DFT results

According to HSE06, the point defect Y_C in 4H-SiC (space group P6_3mc) (2a site, CN = 4 (Si), d_avg = 1.89 Å) has a shortest Y–Si bond length, q = +2 of 2.36 angstrom, a displacement of Y from the lattice site in charge state +2 of 0.98 angstrom, a shortest Y–Si bond length, q = +1 of 2.36 angstrom, a displacement of Y from the lattice site in charge state +1 of 0.96 angstrom, a shortest Y–C bond length, q = -1 of 2.41 angstrom and a displacement of Y from the lattice site in charge state -1 of 0.94 angstrom.